Simulation summary

compound & system & method & remark & result \\
\hline
α-cristobalite SiO2(101) with 4.9 single silanols per nm² & reaction O-BCl2* + NH3 → O-BCl(NH2)* + HCl (co-reactant's ligand exchange; following O-H* + BCl3 → O-BCl2* + HCl; the grafted B is bonded to one O of the surface), 1.63 nm² cell & r²SCAN+rVV10 & not checked against measurements & pre-reaction adsorption energy, negative when bound -1.57 eV; energy of reaction from isolated reactants to isolated products, at the best site identified -0.46 eV \\
Si(111), with one H on each top Si atom & etch step (*Si)GeCl3 + HF(g) → *SiH + GeCl3F(g) (HF breaking the last Ge-Si back bond), 1.15 nm² cell & ωB97M-V//r²SCAN+rVV10 & not checked against measurements & binding energy of the reactant on the surface before reaction (negative if bound) -0.24 eV; E_rxn, isolated reactants to isolated products 0.35 eV; reaction energy from the separated reactants to the adsorbed products, before desorption 0.05 eV; desorption energy of the gaseous reaction product 0.30 eV \\